NiSn (#194)
functional: BLYP
remark: without LO-TO splitting
highest zone-center phonon: 202 cm-1

SiSeH2 (#8), with the lattice vectors of SiSH2
functional: DFT-LDA
remark: doubtful: the cell may not be fully relaxed; without LO-TO splitting
highest zone-center phonon: 3987 cm-1

Ti2MoB6 (#191)
functional: MACE-MPA-0 (machine-learned potential)
remark: without LO-TO splitting
highest zone-center phonon: 896 cm-1

Ti4ZnAlN2 (P-6m2)
functional: DFT (PBEsol)
remark: without LO-TO splitting
highest zone-center phonon: 623 cm-1